DFT results

We ran r2SCAN on HSE06 geometries on B on Ga's site next to Mg on Ga's site in wurtzite GaN (P63mc) (charge 0, spin 1/2, about C1 symmetry, nucleus: Ga with 4 N at 1.93 to 1.96 Å, 3.5 Å from the atom with the most spin) (remark: the isotropic part lacks core polarization; in a test radical the isotropic part was over 25% off the all-electron value) and found that its isotropic ⁶⁹Ga hyperfine coupling a is -13.1 MHz and its axial ⁶⁹Ga hyperfine coupling b (A∥ = a + 2b) is 0.54 MHz.